{"formula": "reaction Hf(CH3O)(MeCp)2(NH2)* → Hf(CH3OH)(MeCp)2(NH)* on Hf/N-terminated HfN(100)", "xc": "harmonic transition-state theory on rev-vdW-DF2", "remark": "this method missed its lab check on barriers; a pose with a barely broken bond is lower; the barrier may be far too high, as the path may not begin at the reactant's lowest pose", "log10 kb(300 °C) in s⁻¹, backward reaction": 6.0}